DFT results

We ran Tersoff (force field) on Ge5Si9 (R3m) (+1% (10-10) biaxial strain) and found that its energy relative to the unstrained cell is 2.433 meV/atom and its mean in-plane stress, positive in tension is 1.824 GPa.
We ran SevenNet-l3i5 (machine-learned potential) on NiWO4 (P2/c) (+1% uniaxial strain along [100]) (remark: not the ground state) and found that its energy relative to the unstrained cell is 0.443 meV/atom and its uniaxial stress, positive in tension is 1.270 GPa.
When RuV2CoO6 (R3) (-1% (0001) biaxial strain) is calculated with PBEsol (remark: doubtful), the energy relative to the unstrained cell is 1.247 meV/atom and the mean in-plane stress, positive in tension is -1.947 GPa.
When Ge3Sn (P-4m2) (under uniaxial strain of +2.4% in the [110] direction, other dimensions fixed) is calculated with PET-OMAD-S (machine-learned potential), the energy relative to the unstrained cell is 3.744 meV/atom and the uniaxial stress, positive in tension is 1.943 GPa.
We ran PBE on CdZnO2 (P3m1) (-2.4% biaxial strain in the (0001) plane) and found that its energy relative to the unstrained cell is 8.252 meV/atom and its mean in-plane stress, positive in tension is -3.810 GPa.
When cubic tricesium antimonide (under uniaxial strain of +2.4% in the [110] direction, other dimensions fixed) is calculated with PBEsol, the energy relative to the unstrained cell is 1.785 meV/atom and the uniaxial stress, positive in tension is 0.519 GPa.
When GeSi5 (I-4m2) (-1.5% (110) biaxial strain) is calculated with PBE, the energy relative to the unstrained cell is 4.901 meV/atom and the mean in-plane stress, positive in tension is -2.516 GPa.
When MgZnGa4O8 (F-43m) (+2.4% biaxial strain in the (110) plane, other dimensions held) is calculated with SevenNet-l3i5 (machine-learned potential), the energy relative to the unstrained cell is 14.21 meV/atom and the mean in-plane stress, positive in tension is 8.359 GPa.
When LaScIn6 (P4/mmm) (+3.6% biaxial strain in the (001) plane, other dimensions held) is calculated with SevenNet-l3i5 (machine-learned potential), the energy relative to the unstrained cell is 20.10 meV/atom and the mean in-plane stress, positive in tension is 3.197 GPa.
When wurtzite indium monoantimonide (P63mc) (-1% (0001) biaxial strain) is calculated with PBEsol, the energy relative to the unstrained cell is 2.457 meV/atom and the mean in-plane stress, positive in tension is -0.984 GPa.
When GaAlP2 (R3m) (+4.5% biaxial strain in the (0001) plane) is calculated with MACE-MPA-0 (machine-learned potential), the energy relative to the unstrained cell is 45.72 meV/atom and the mean in-plane stress, positive in tension is 7.343 GPa.
When Ti3HfO8 (P2) (uniaxial strain ∥ [001]: -2%) is calculated with GFN1-xTB (tight binding), the energy relative to the unstrained cell is 2.348 meV/atom and the uniaxial stress, positive in tension is -3.937 GPa.
We ran MACE-MPA-0 (machine-learned potential) on delta3-molybdenum mononitride (uniaxial strain ∥ [0001]: +3%) (remark: doubtful) and found that its energy relative to the unstrained cell is 18.57 meV/atom and its uniaxial stress, positive in tension is 20.27 GPa.
We ran PBE+D3(BJ) on ZnHgS2 (P3m1) (+1% biaxial strain in (10-10), no Poisson relaxation) and found that its energy relative to the unstrained cell is 2.111 meV/atom and its mean in-plane stress, positive in tension is 1.379 GPa.
We ran revTPSS on GaInAs2 (P3m1) (-0.5% (0001) biaxial strain) and found that its energy relative to the unstrained cell is 0.585 meV/atom and its mean in-plane stress, positive in tension is -0.634 GPa.
When AlGaIn2N4 (P21) (sheared by +3% between the [100] and [010] axes) is calculated with r2SCAN, the energy relative to the unstrained cell is 2.667 meV/atom and the shear stress is 2.184 GPa.
We ran PET-MAD-S 1.6 (machine-learned potential) on AlBN2 (Cm) (+0.8% (100) biaxial strain) and found that its energy relative to the unstrained cell is 2.378 meV/atom and its mean in-plane stress, positive in tension is 5.258 GPa.
We ran GFN1-xTB (tight binding) on β-gallium sesquioxide (C2/m) (uniaxial strain ∥ [010]: +3%) and found that its energy relative to the unstrained cell is 4.344 meV/atom and its uniaxial stress, positive in tension is 4.050 GPa.
We ran LDA on Mo7Ti (C2/m) (uniaxial strain ∥ [001]: -2%) (remark: doubtful) and found that its energy relative to the unstrained cell is 5.364 meV/atom.
When WS2 (P63/mmc) (+1.5% uniaxial strain along [1-100]) is calculated with PET-OMat-S+D3(BJ) (machine-learned potential), the energy relative to the unstrained cell is 2.620 meV/atom and the uniaxial stress, positive in tension is 3.173 GPa.
We ran PBE on InAlP2 (P-4m2) (-0.8% biaxial strain in the (001) plane) and found that its energy relative to the unstrained cell is 1.095 meV/atom and its mean in-plane stress, positive in tension is -0.863 GPa.
We ran r2SCAN on V3Ga3N8 (P-6) (uniaxial strain ∥ [11-20]: +0.8%) and found that its energy relative to the unstrained cell is 0.331 meV/atom and its uniaxial stress, positive in tension is 1.028 GPa.
When cubic perovskite europium(II) titanate (uniaxial strain ∥ [110]: -1%) is calculated with CHGNet 0.3.0 (machine-learned potential), the energy relative to the unstrained cell is 0.709 meV/atom and the uniaxial stress, positive in tension is -1.864 GPa.
When SnGeBi2Te5 (R3m) (sheared by +1.5% between the [1-100] and [0001] axes) is calculated with rev-vdW-DF2, the energy relative to the unstrained cell is 0.208 meV/atom and the shear stress is 0.119 GPa.